Calculated properties

* monoclinic Ca2Ni3O8 in #12, (310) surface, outermost layer O, subsurface O and Ni: r²SCAN+U outer atoms move out from slab middle (O) -0.80 Å
* FeSi4P4 in P1, Si vacancy, site 1a at 0.85 0.97 0.7: r²SCAN with HSE06 band edges (remark: further charges may be stable) transition level above valence band (0/-1) 1.25 eV, transition level below conduction band (0/-1) 0.62 eV, transition level above valence band (-1/-2) 1.47 eV, transition level below conduction band (-1/-2) 0.40 eV, transition level above valence band (-2/-3) 1.81 eV, transition level below conduction band (-2/-3) 0.06 eV
* InGeTe3 in R-3, (10-14) surface, ending in Te over InTe and Ge: r²SCAN+rVV10 tensile surface stress averaged over directions 0.3 N/m
* tetragonal Ba2NbO4 in #139: r²SCAN net magnetic moment 0.00 μB/atom